We ran DFT (PBE) on Ti5Al2C3 MAX phase (-3% equibiaxial strain in (0001)) and found that its strain normal to the (0001) plane is 1.409 %.
We ran revTPSS on orthorhombic Sb2Se3 (antimony selenide) (space group No. 62) and found that its computed smallest direct gap is 0.875 eV. In experiments on it, the smallest direct gap is 1.17 eV (orthorhombic, 298 K).
We ran DFT (PBEsol) on tetragonal La2CoSnO6 (space group No. 123) and found that its density is 7.449 g/cm³, its mean distance to the nearest neighbour is 2.081 Å, its lattice constant a is 3.936 Å, its lattice constant c is 7.936 Å and its mean distance from the Sn site to its 6 nearest neighbours is 1.994 Å.
When rhombohedral Bi2Te3 (bismuth telluride) (space group No. 166) is calculated with PBE+D3(BJ), the formation energy is -0.23 eV per atom. Experiment gives Bi2Te3 (R-3m) a formation enthalpy of -17.9 kcal/mol (298 K, EMF).
When orthorhombic Ga3PAs2 (space group No. 25) is calculated with DFT (LDA), the hole mass (harmonic mean over directions) is 0.112 m_e.
When rock-salt barium selenide (uniaxial strain ∥ [111]: +2.4%) is calculated with GW (G0W0@PBE), the computed band gap is 3.07 eV. In experiments on unstrained BaSe (NaCl structure, Fm-3m), the band gap is 3.42 eV (2 K, indirect, X-Gamma).
When trigonal Ge6Si5C (space group No. 156) is calculated with DFT (PBEsol), the density of states within about 0.4 eV of the Fermi level is 0.105 states/eV per atom.
We ran DFT (PBE) on rhombohedral Ga5N2P2As (space group No. 160) (uniaxial strain ∥ [0001]: +2%) and found that its volume is 17.9 Å³ per atom.